DFT results

With r²SCAN+rVV10, we obtain for the CuPd(110)–rock salt-structured TiN(110) interface an ideal work of separation (W_sep) of 3.29 J/m^2, a work of adhesion W_ad (at most 2γ_metal) of 3.29 J/m^2, a Young's contact angle of 47 ° and an equilibrium interface separation d_eq of 2.09 Å.
Calculations on amorphous SiO2/predominantly crystalline HfO2 with an oxide layer of 75% indium and 25% calcium with r²SCAN with HSE06's opening (remark: a learned potential made the glass) yield a calculated VBM-to-CBM gap of the slab of 3.948 eV.
With r²SCAN+rVV10 with HSE06 band edges, we obtain for a film of ZrRu(100) [Pm-3m] on CuAlTe2(001) [I-42d] (remark: this method failed a lab check: a barrier's change between two metals on one substrate) an n-type SBH of 1.38 eV and a p-type SBH of 0.73 eV.
Calculations on WC(10-10) [P-6m2] on Ba3In2O6(001) [I4/mmm] with r²SCAN+rVV10 yield a shortest nearest-neighbour distance across the interface of 2.70 Å and an interfacial dipole energy of 2.22 eV.